Compound & Space group & System & Functional & Remark & Conduction band minimum below the vacuum level [eV] & experiment \\
\hline
MgLa$_{2}$TiO$_{6}$(010) & P2$_{1}$/c & 5.7 Å film & DFT-PBE & - & 1.89 & - \\
BiSbSe$_{2}$Te & - & atomically thin sheet & r2SCAN+D3(BJ)-ATM & - & 4.75 & - \\
CdZnSe2 & P3m1 & (11-20) surface, 4.1 Å film & HSE06@PBE & - & 3.32 & - \\
bismoclite (BiOCl) & - & atomically thin sheet, 1 layer & PBEsol+D3(BJ) & - & 4.78 & - \\
Al4GeO8 & C2/m & (001) surface, 22.8 Å film & DFT-r2SCAN & - & 4.05 & - \\
Bi3SbTe6 & Cm & sheet, 2 layers & DFT-HSE06 & - & 4.31 & - \\
PtSnSe(001) & P2$_{1}$3 & 12.7 Å film & DFT-PBE & - & 4.64 & - \\
LuInO$_{3}$(10$\bar{1}$1) & R$\bar{3}$ & 9.2 Å film & r2SCAN+D3(BJ) & - & 3.09 & - \\
ScCu$_{2}$AlO$_{4}$(11$\bar{2}$0) & P$\bar{3}$m1 & 7.5 Å film & AM05 & - & 2.32 & - \\
wurtzite CdS(10$\bar{1}$0) & P6$_{3}$mc & 10.7 Å film & PBE+D3(BJ) & - & 4.43 & CdS (P63mc): electron affinity 4.5 eV (approximate value) \\
KCl & - & (110) film, about 8 Å thick, with Na for the outermost K & DFT-HSE06 & - & 2.31 & - \\
Na$_{2}$S(010) & Pnma & 4.3 Å film & DFT-PBE & - & 1.55 & - \\
Na$_{2}$CdSnSe$_{4}$(010) & C2/m & 6.0 Å film & PBE0@PBE & - & 3.24 & - \\
orthorhombic TlI & - & atomically thin sheet, 1 layer & HSE06@PBE & - & 2.28 & TlI (Cmcm): electron affinity 3 eV \\
ilmenite NiTiO$_{3}$(0001) & - & 18.1 Å film & DFT-r2SCAN & not the ground state & 7.01 & - \\
LiSi2N3 & Cmc21 & (110) surface, 9.2 Å film & DFT-r2SCAN & - & 1.49 & - \\
WZ AlAs(11$\bar{2}$0) & - & 12.1 Å film & PBE0@PBE & - & 3.27 & AlAs (F-43m): electron affinity 3.5 eV (300 K) \\
CaMoO4 & - & (001) film, about 8 Å thick, with S for the outermost O & DFT-PBE & - & 4.99 & - \\
Li$_{4}$NH(001) & I4$_{1}$/a & 9.8 Å film & rSCAN & - & 1.39 & - \\
InAl$_{4}$P$_{2}$As$_{3}$(11$\bar{2}$0) & R3m & 4.0 Å film & DFT-PBEsol & - & 3.78 & - \\
cubic Na$_{3}$PS$_{4}$(001) & - & 17.3 Å film & DFT (LDA) & - & 3.66 & - \\
SnSb$_{2}$Te$_{4}$ & - & atomically thin sheet & PW91 & - & 4.40 & - \\
Al$_{2}$PSb(11$\bar{2}$0) & R3m & 8.2 Å film & HSE06@PBE & - & 3.98 & - \\
Cd$_{2}$SSe(11$\bar{2}$0) & R3m & 8.4 Å film & HSE06@PBE & - & 4.08 & - \\